We ran HSE06 on BaSrInSbO6 (F-43m) (remark: doubtful: it includes the strain energy of another functional's geometry) and found that its formation energy is -2.2 eV/atom.
When TaRu (P4/mmm) (+1.5% uniaxial strain along [001], other dimensions held) is calculated with HSE06, the calculated bandgap is 0.0 eV.
When tetragonal Fe₂Ru₉Au (P4/mmm) is calculated with PET-OMat-S (machine-learned potential), the incompressibility is 245 GPa.
We ran PBEsol on cubic Ag₃PTe₄ (P4̄3m) (remark: without LO-TO splitting) and found that its highest-frequency Γ mode without LO–TO splitting is 264 cm-1.
We ran AM05+U on AgCoRhF6 (P312) (remark: doubtful) and found that its electron band mass is 3.13 m_e.
We ran PET-OMat-S+D3(BJ) (machine-learned potential) on cubic CsVN₂ (Fd3̄m) (uniaxial strain ε = -0.5% along [110]) and found that its volume per atom is 18 Å^3/atom.
We ran r2SCAN on tetragonal EuNiSnGe₂ (I4mm) (remark: doubtful: it includes the strain energy of another functional's geometry) and found that its formation energy is -0.5 eV/atom.
We ran r2SCAN on tetragonal ordered Cs₀.₅K₁.₅S (I4̄2d) and found that its total energy with respect to the P4̄m2-ordered phase is -4.583 meV atom⁻¹.
When ZrPtPb (F-43m) is calculated with LDA+SOC, the calculated bandgap is 0.7 eV.
When tetragonal PrRhNiGeSb (P4/nmm) is calculated with PBEsol, the mean density of states in a window of roughly ±0.2 eV centred on E_F is 2.117 states/eV per atom, the spin polarisation in the vicinity of the Fermi level is 75.37 % and the largest local magnetic moment (spin contribution) is 1.921 μ_B.
We ran MACE-MPA-0 (machine-learned potential) on Ag2Sn3GeAs6 (P1) and found that its incompressibility is 45 GPa.
When monoclinic Fe₂Pt₃Ni₂ (Cm) is calculated with r2SCAN, the total magnetic moment per atom is 1.2 μ_B/atom.